Simulation summary

Crystal & Symmetry & Theory & Formation energy [eV/atom] & measured \\
\hline
zinc phosphorus trisulfide & C2/m & r²SCAN+rVV10 & -0.5 & - \\
In2BaSb4 & Pnma & r²SCAN & -0.5 & - \\
CoZn2TeO6 & C2/c & r²SCAN+U & -1.5 & - \\
Zn2Ca & Imma & revTPSS & -0.2 & formation enthalpy -22.5 kcal/mol (298 K) \\
GaMn5 & Cmmm & r²SCAN & -0.1 & - \\
CdAsP & Pna21 & r²SCAN+rVV10 & -0.1 & - \\
MgSc2S3 & P-3m1 & r²SCAN & -2.0 & - \\
GdPd2Si & Pnma & r²SCAN & -1.0 & - \\
Al3Pd2Gd & P6/mmm & r²SCAN & -0.9 & - \\
AlZn2LiSe4 & I-42m & HSE06 & -1.1 & - \\
MgFeTiP3O12 & R3c & r²SCAN+U & -2.7 & - \\
ordered Hg0.5Zn0.5Se & I-42d & r²SCAN+rVV10 & -0.5 & - \\
Sc5PS4 & Immm & r²SCAN & -2.1 & - \\
magnesium sesquicarbide & Pnnm & HSE06 & 0.2 & formation enthalpy 79.5 kJ/mol (298 K) \\
Sn9TiO20 & C2/m & r²SCAN+rVV10 & -2.1 & - \\
WMg3O6 & R-3 & r²SCAN+U & -2.7 & - \\